First-principles data

Within DFT (r2SCAN), antiperovskite Lu3InN (Pm-3m) is found to have an absorption of a small sphere in water (400 to 700 nm) of 12 μm²/μm³ and an absorption of a small sphere in water (700 to 1350 nm) of 1.5 μm²/μm³.